{"compound": "Mn occupying Ru sites at a symmetric tilt boundary in CsCl-type RuAl (Σ = 5, boundary plane (210), tilt axis [001])", "system": "solute coverage of 2.51 nm⁻²", "method": "LDA + Landauer transport", "remark": "the same calculation in r2SCAN missed its lab check on pure metals' clean boundaries; what a magnetic solute adds depends strongly on the functional; may not be converged", "RA_↑ [fΩ m²]": 3.87, "spin-resolved specific resistance (spin down) [fΩ m²]": 4.12}